amorphous SiO2 surface with 4.1 OH groups per nm², band of the Si-O stretch of O bonded to Hf and Si (mixed with the bend of OH bonded to Hf and Si; Si-O stretch of OH bonded to Si; the lower in wavenumber of 2 such; one mode per cell) at the reacting site before the step O-H* + (O)2HfCl2* → (O)3HfCl* + HCl (earlier: HfCl4 binds at O-H and loses Cl as HCl, then the grafted group loses Cl as HCl to another O-H), cell area 1.5 nm² by r2SCAN+rVV10 (remark: not checked against measurements; one small patch, and a learned potential made the glass) -> IR intensity per cell with the field normal to the surface 13 km/mol